DFT results

PBEsol ΔSCF on r²SCAN+rVV10 geometries run on amorphous SiO2 with 4.1 Si-CH3 per nm², C atom (in C5H2F6O2; bonded to H and 2 C) of reacted hexafluoroacetylacetone (enol) (turned into C6H5F6O2 (with CH3 from the slab, on Si)), coverage 0.69 per nm² (remark: not checked against measurements; one small patch, and a learned potential made the glass; other products may be lower) finished: ΔE_B(C 1s) relative to C bound to H and 2 C in gaseous H(hfac) = -1.93 eV
r²SCAN ΔSCF on r²SCAN+rVV10 geometries run on adsorbate-free Mo(110), C atom (bonded to 3 H and C; one of 2 alike) of intact adsorbed iPrOH, adsorbate coverage of 0.89 per nm² (remark: not checked against measurements; the hole is probably overscreened in this small cell) finished: core-level C 1s binding-energy shift (relative to C bonded to 3 H and C in gaseous iPrOH, after adding the adsorbate-free surface's work function) = -0.37 eV, final-state (screening) part of the C 1s shift (relative to C bonded to 3 H and C in gaseous iPrOH, after adding the adsorbate-free surface's work function) = -1.96 eV
r²SCAN ΔSCF on r²SCAN+rVV10 geometries run on Ir(111), with a quarter layer of O in fcc hollows (2×2), C atom (in C10H9Ru; bonded to 2 C and Ru, and to Ir of the surface) of the adsorbed product of the step RuCp2 → C10H9Ru* + H* (RuCp2 dissociates at a C-H bond of a ring), coverage 0.98 per nm² (remark: not checked against measurements; the product may have lower forms) finished: vacuum-referenced C 1s binding-energy shift (work function of the adsorbate-free surface added) vs. C bonded to H, 2 C and Ru in gas-phase bis(cyclopentadienyl)ruthenium = -0.79 eV, initial-state part of the C 1s shift (relative to C bonded to H, 2 C and Ru in gaseous RuCp2, after adding the adsorbate-free surface's work function) = 1.91 eV, final-state (screening) part of the C 1s shift (relative to C bonded to H, 2 C and Ru in gaseous RuCp2, after adding the adsorbate-free surface's work function) = -2.70 eV
r²SCAN ΔSCF on r²SCAN+rVV10 geometries run on amorphous HfO2 with 6.7 OH per nm², C atom (bonded to H and 2 C; one of 4 alike) of intact adsorbed MgCp2, coverage 0.84 per nm² (remark: not checked against measurements; one small patch, and a learned potential made the glass; partly dissociated, with a bond stretched by over 18%) finished: shift in carbon 1s binding energy from that of carbon bonded to H, 2 C and Mg in gaseous bis(cyclopentadienyl)magnesium = -2.22 eV, initial-state part of the C 1s shift (relative to C bonded to H, 2 C and Mg in gaseous MgCp2) = -1.15 eV, final-state (screening) part of the C 1s shift (relative to C bonded to H, 2 C and Mg in gaseous MgCp2) = -1.07 eV
r²SCAN ΔSCF on r²SCAN+rVV10 geometries run on adsorbate-free Cu(111), C atom (bonded to H and 2 C; one of 3 alike) of intact adsorbed benzaldehyde, adsorbate coverage of 1.14 per nm² (remark: not checked against measurements) finished: core-level C 1s binding-energy shift (relative to C bonded to H and 2 C in gaseous benzaldehyde, 1.39 and 1.39 Å from its heavy neighbours, after adding the adsorbate-free surface's work function) = -1.64 eV, initial-state part of the C 1s shift (relative to C bonded to H and 2 C in gaseous benzaldehyde, 1.39 and 1.39 Å from its heavy neighbours, after adding the adsorbate-free surface's work function) = 1.51 eV, final-state (screening) part of the C 1s shift (relative to C bonded to H and 2 C in gaseous benzaldehyde, 1.39 and 1.39 Å from its heavy neighbours, after adding the adsorbate-free surface's work function) = -3.15 eV
HSE06 ΔSCF on r²SCAN+rVV10 geometries run on hydroxyl-covered (0001) face of alpha-Al2O3 bearing 15.3 bridged OH groups per square nanometre, C atom (in C6H16HfN2; bonded to 3 H and C; one of 2 alike) of the adsorbed product of the step O-H* + O-Hf(NEtMe)3* → (O)2Hf(NEtMe)2* + HNEtMe (earlier: Hf(NEtMe)4 binds at O-H and loses NEtMe as HNEtMe), adsorbate coverage of 0.73 per nm² (remark: not checked against measurements; the product may have lower forms) finished: C 1s photoelectron peak shift on the binding-energy scale, taking C bonded to 3 H and one C in vapor-phase TEMAH as zero = -1.20 eV
r²SCAN ΔSCF on HSE06 geometries run on SiO2/4H-SiC (polar faces, model 4), C atom (bonded to 1 C at 1.60 Å and 3 Si at 1.88 to 1.92 Å; 1.2 Å from the defect's centre; 1.3 Å into the 4H-SiC from the interface at the Si face (0001) of 4H-SiC) at a regular C-C bond with added H (charge -1; 0.5 Å into the 4H-SiC from the interface at the Si face (0001) of 4H-SiC) in a stack (remark: atoms' shifts narrowly missed their lab check; one small model of the interface; the named bond stays whole, and another breaks) finished: C 1s core-level shift relative to the mean binding energy inside defect-free 4H-SiC = 0.07 eV
RPBE ΔSCF on r²SCAN+rVV10 geometries run on O-precovered Ru(0001) (0.25 ML, hcp sites, 2×2), C atom (in C6H14NSi; bonded to H, N and 2 C; one of 2 alike) of reacted SiH3(NiPr2) (split into C6H14NSi (on O and Ru) and 3 × H (on Ru)), adsorbate coverage of 0.99 per nm² (remark: not checked against measurements; other products may be lower; the hole is probably overscreened in this small cell) finished: core-level C 1s binding-energy shift (relative to C bonded to H, N and 2 C in gaseous SiH3(NiPr2), after adding the adsorbate-free surface's work function) = -0.56 eV
PBEsol ΔSCF on r²SCAN+rVV10 geometries run on Si(100)-p(2×2) (clean, buckled dimers), C atom (bonded to 3 H and N; one of 2 alike) of intact adsorbed HNMe2, adsorbate coverage of 0.85 per nm² (remark: not checked against measurements) finished: core-level C 1s binding-energy shift (relative to C bonded to 3 H and N in gaseous HNMe2) = -0.02 eV
PBEsol ΔSCF on r²SCAN+rVV10 geometries run on NiAl(110) (clean surface), C atom (bonded to O and Cr; one of 4 alike) of intact adsorbed Cr(CO)6, adsorbate coverage of 1.08 per nm² (remark: not checked against measurements; at best metastable, as a reacted form is lower) finished: binding-energy shift ΔE_b of the C 1s photoemission peak after adding the work function of the surface without adsorbates, taking C attached to O and Cr in gas-phase Cr(CO)6 as zero = -2.42 eV
HSE06 ΔSCF on r²SCAN+rVV10 geometries run on bare AlN(10-10), C atom (bonded to 2 C and O, and to N of the surface) of intact adsorbed acetylacetone (enol), coverage 1.08 per nm² (remark: not checked against measurements; at best metastable, as a reacted form is lower) finished: C 1s binding energy shift vs. gas-phase acetylacetone (reference C bonded to O and 2 C, bond lengths to non-H atoms 1.31, 1.38 and 1.49 Å) = 0.04 eV
RPBE ΔSCF on r²SCAN+rVV10 geometries run on bare NiSi(010), in the setting Pnma, whose b is the shortest axis, C atom (bonded to 2 H and 2 C) of intact adsorbed EtCOOH, coverage 0.89 per nm² (remark: not checked against measurements; the thin slab distorts; the surface is metastable, as it has a lower form; at best metastable, as a reacted form is lower; a bond of the surface opens) finished: core-level C 1s binding-energy shift (relative to C bonded to 2 H and 2 C in gaseous EtCOOH, after adding the adsorbate-free surface's work function) = -2.02 eV
PBEsol ΔSCF on r²SCAN+rVV10 geometries run on RuAl(110) (clean surface), C atom (in C14H17Ru; bonded to H and 2 C, and to 2 Ru of the surface) of reacted Ru(EtCp)2 (split into C14H17Ru (on Al and Ru) and H (on Ru)), adsorbate coverage of 1.00 per nm² (remark: not checked against measurements; other products may be lower) finished: C 1s BE shift from Ru(EtCp)2 vapor (reference atom: C bonded to H, 2 C and Ru, with heavy neighbors at 1.43, 1.43 and 2.18 Å), with the work function of the surface before adsorption added = -0.40 eV
RPBE ΔSCF on r²SCAN+rVV10 geometries run on adsorbate-free W(110), C atom (bonded to H and 2 C, and to W of the surface; one of 2 alike) of intact adsorbed PhSH, adsorbate coverage of 0.88 per nm² (remark: not checked against measurements; at best metastable, as a reacted form is lower) finished: core-level C 1s binding-energy shift (relative to C bonded to H and 2 C in gaseous PhSH, 1.39 and 1.39 Å from its heavy neighbours, after adding the adsorbate-free surface's work function) = -1.60 eV